Calculated properties

| Crystal | Space group | Case | Theory | Result |
|---|---|---|---|---|
| rhombohedral ZnCuPdSr | R3m, no. 160 | - | PBEsol | electron-phonon resistivity at 300 K 11.6 uOhm cm |
| trigonal Ga$_2$Mg$_2$S$_3$Te$_2$ | P$\bar{3}$m1, no. 164 | - | HSE06+D3 | mass per unit volume 4.167 g cm⁻³; nearest-neighbor distance averaged over all atoms 2.428 angstrom; lattice constant a 3.934 angstrom; cell length c 16.04 angstrom; average distance from the Ga site to the atoms in its nearest-neighbour shell 2.187 angstrom |
| orthorhombic Ga$_2$Ru | Fddd, no. 70 | under biaxial strain of +0.75% in the (001) plane | MACE-MPA-0 (machine-learned potential) | volume 14.6 Å3/atom |
| trigonal Nb$_2$C | P$\bar{3}$m1, no. 164 | under biaxial strain of +0.8% in the (10$\bar{1}$0) plane | AM05 | volume 14.0 Å3/atom |